Calculated properties

r2SCAN meta-GGA gives an In atom (bonded to 5 O; to 6 O without the defect; 2.18 Å from the defect) at an O vacancy with one H 3.5 Å away (charge -1; as H on metal; the missing O was bonded to 3 In and 1 Zn; the metals nearest to the vacant site are In at 1.9 Å, In at 2.2 Å, In at 2.2 Å, In at 2.4 Å and Zn at 2.9 Å) in amorphous 4:2:3 indium-gallium-zinc oxide (remark: such values missed their lab check, which had only other elements; a learned potential made the glass; it may ionize in a larger cell; metals trap two of the electrons, and in HSE06 such forms are almost never as stable as charge +1) a ¹¹⁵In quadrupolar coupling constant C_Q of 193 MHz and an electric-field-gradient (EFG) asymmetry η of 0.60.
HSE06 ΔSCF gives an O atom (bonded to 2 Si at 1.59 to 1.71 Å with an angle of 144°; 3.0 Å from the defect's centre; 1.6 Å into the amorphous SiO2 from the interface) at a regular Si-Si bond with added N (charge -1; 1.0 Å into the Si from the interface) in a stack of nitrided SiO2/Si(001) (remark: atoms' shifts narrowly missed their lab check; one small model of the interface) an O 1s core-level shift with respect to the mean binding energy in the interior of a-SiO2 without the defect of -1.84 eV.
r2SCAN ΔSCF on HSE06 geometries gives a Hf atom (bonded to 6 O at 2.03 to 2.27 Å; 2.2 Å from the defect's centre; 3.2 Å into the amorphous HfO2 from the SiO2/HfO2 interface nearest the channel's upper face) at an O vacancy (charge +2; 2.9 Å into the amorphous HfO2 from the SiO2/HfO2 interface nearest the channel's upper face) in a stack of HfO2 on SiO2/Si(110) (remark: atoms' shifts narrowly missed their lab check; one small model of the interface; atoms move off their sites; the defect has rebonded away from its first site; without the defect, a final state kept from drawing electrons into an empty level; a final state kept from drawing electrons into an empty level; the frozen core made Hf's shifts 21% too large in test molecules) a defect-induced shift in the Hf 4f binding energy of the same atom of 0.65 eV.
B3LYP-D4/C-PCM with no outer waters gives [Cr(C2H4NO2)(OH)(H2O)3]⁺(aq) (octahedral, quartet, ligand bound by 1 amine N and 1 carboxyl O; ligand, in any protonation state: glycinate) an oxygen–hydrogen bond length for the most positive hydrogen of 0.972 angstrom, a zero point energy EZP of 419.0 kJ mol⁻¹ and a ligancy of Cr of 6.
r2SCAN molecular dynamics gives one impact of a neutral 25 eV Ar atom on fluorinated m-HfO2(-111) holding 18.3 F/nm², after 4.6/nm² exchanges of O for 2 F (incidence ⊥ surface, F 0.85 Å off the incident axis at depth 2.1 Å, Hf 1.61 Å off it at depth 2.9 Å, slab T = 0 K, depth from the top host atom (+ below, − above)) (remark: the total energy wasn't well conserved; one trajectory, not a mean) an instantaneous projectile kinetic energy (t = 1.2 fs) of 25.02 eV, an instantaneous projectile kinetic energy (t = 7.1 fs) of 25.03 eV, an instantaneous projectile kinetic energy (t = 13 fs) of 25.01 eV, an instantaneous projectile kinetic energy (t = 18.9 fs) of 24.82 eV, an instantaneous projectile kinetic energy (t = 24.8 fs) of 23.72 eV and an instantaneous projectile kinetic energy (t = 30.9 fs) of 18.97 eV.
binary-encounter-Bethe (BEB) theory on G0W0 levels//ωB97X-D3(BJ) gives gaseous SiPhF2 (name: difluoro(phenyl)silicon) (remark: this method missed its lab check) a peak electron-impact TICS of 18.2 Å².
r2SCAN meta-GGA gives vanadium disilicide (P6_222) (C40 structure, uniaxial tension along [2-1-10], all other stress components relaxed) (remark: run without spin, though a magnetic state lies lower at the highest stress) a transverse strain ε_[0001] under an applied tensile strain of 1% of -0.2 %, a transverse strain ε_[0001] under an applied tensile strain of 2.5% of -0.4 %, a transverse strain ε_[0001] under an applied tensile strain of 5% of -0.8 %, a transverse strain ε_[0001] under an applied tensile strain of 7.5% of -1.1 %, a transverse strain ε_[0001] under an applied tensile strain of 10% of -1.5 % and a transverse strain ε_[0001] under an applied tensile strain of 12.5% of -1.9 %.
transition-state theory on rev-vdW-DF2//r2SCAN+rVV10 gives the reaction N-H* + Y(MeCp)3 → N-Y(MeCp)2* + MeCpH (first ligand exchange) on β-Si3N4(0001) terminated with 6.0 NH2 and 6.0 NH groups per nm² (1.50 nm² supercell) (remark: r2SCAN+rVV10 missed its lab check on barriers) a log10 k for the surface reaction of the adsorbed reactant (k in s⁻¹, 100 °C) of -8.4, a log10 k for the surface reaction of the adsorbed reactant (k in s⁻¹, 200 °C) of -4.0, a log10 k for the surface reaction of the adsorbed reactant (k in s⁻¹, 300 °C) of -1.1 and a log10 k for the surface reaction of the adsorbed reactant (k in s⁻¹, 400 °C) of 0.9.
HSE06 on r2SCAN+rVV10 geometries gives Sr-doped polar orthorhombic Hf0.5Zr0.5O2 (Pca2₁) with Sr on 3.12% of cation sites and charge-compensating vacancies on 1.56% of O sites (in-plane lattice fixed to the polar phase's (001) plane at 0% biaxial strain, most stable orientation of this phase, one Zr16Hf15SrO63 special quasirandom structure) (remark: not checked against measurements) a HOMO energy relative to the polar Pca2_1 film, anion-aligned of 0.00 eV and a CBM relative to the polar Pca21 film's CBM, anion-aligned of 0.00 eV.
HISS + one-dimensional multiphonon theory with HSE06 coupling gives the sodium–germanium complex (Na_i–Ge_Si) in α-quartz silicon dioxide (N↑ − N↓ equivalent to 1 μB at q = 0 and 0 μB at q = -1, higher-lying local minimum at q = -1) (remark: one charge is never the lowest (negative U); such values missed their lab check badly, and real capture can be far faster) a direct multiphonon electron capture cross-section at 300 K, charge state 0 of 1e-14 cm².
ωB97M-V/C-PCM//B3LYP-D4 predicts that HF/H3O⁺-mediated cleavage of the Ti–N bond in aqueous solution (oxidised titanium nitride surface modelled as a TiF3-NH2 cluster) (extra explicit H2O: 3, etchant: 1 mol/L, preassociated, pathway: metal binds incoming ligand first) (remark: this method missed its lab check; includes the metal's uptake of water; the metal may hold too few waters) has a Gibbs free energy of the first transition state (Ti-F bond formation and H transfer) relative to the separated reactants at 25 °C of -74.9 kJ mol⁻¹.
optB88-vdW//rev-vdW-DF2 predicts that the TiSi2(111) surface reaction Si3H8* → SiH3SiH2SiH2* + H* (C54 structure, Si-terminated slab, 5.9 at./nm² of preadsorbed I) (surface cell area 1.36 nm²) (remark: the same calculation in rev-vdW-DF2 missed its lab check on clean surfaces' barriers; the surface itself rearranges; an adsorbed state may be short-lived; the layer has a lower arrangement that the search missed; the layer rearranges into a higher form than its reference, and a lower one may exist) has a reverse reaction barrier with respect to separately adsorbed products of 0.90 eV.
DD-PBE0 on HSE06 geometries gives F on O's site next to a vacancy of O in ZrSiO4 (I41/amd) (charge 0, spin 1/2, about Cs symmetry, nucleus: Zr with 7 O at 2.08 to 2.29 Å and 1 F at 2.09 Å, 4.37 Å from the atom with the most spin) (remark: not checked against measurements; this charge is never the stable one) a CQ(⁹¹Zr) of -20.4 MHz.
r2SCAN+rVV10//rev-vdW-DF2 predicts that the reaction Al(CH3)3* → Al(CH3)2* + CH3* on Al/Ni-terminated NiAl(110) precovered with 3.0 (EtCp) per nm² (1.64 nm² cell) (remark: the same calculation in rev-vdW-DF2 missed its lab check on clean surfaces' barriers; the saddle has no imaginary mode on a rigid slab; the layer rearranges into a higher form than its reference, and a lower one may exist; any barrier to entering the layer is left out) has a transition-state energy relative to the gas-phase reactant of 0.22 eV.
ωB97M-V//ωB97X-D3(BJ) predicts that the gas-phase protolysis Ni(CH2CHCH2)Cp + CH3C(O)OH → Ni(CH3C(O)O)Cp + CH3CHCH2 (remark: this method missed its lab check on activation energies) has an enthalpy of activation at 298 K (triplet pathway, from separated reactants) of 28.9 kJ mol⁻¹.
PBEsol on r2SCAN geometries predicts that dissolved V in TiN (Fm-3m) (rich limits set by the pure elements or spontaneous vacancies, ignoring other compounds) (remark: not checked against measurements) has an activation energy for interstitial diffusion at equilibrium under Ti-rich conditions, referenced to the most stable site of 7.86 eV and an activation energy for interstitial diffusion at equilibrium under N-rich conditions, referenced to the most stable site of 10.40 eV.